Simulation summary

r2SCAN gives Fe<sub>i</sub> in orthorhombic Si<sub>2</sub>CN<sub>4</sub> (silicon carbodiimide nitride) (Aea2) a distance between Fe and its nearest neighbor N in the +2 charge state of 2.12 Å, a distance between Fe and its nearest neighbor N in the +1 charge state of 2.03 Å, a distance between Fe and its nearest neighbor N in the 0 charge state of 1.90 Å, a distance between Fe and its nearest neighbor C in the -1 charge state of 1.99 Å, a distance between Fe and its nearest neighbor C in the -2 charge state of 1.89 Å and a distance between Fe and its nearest neighbor C in the -3 charge state of 1.83 Å.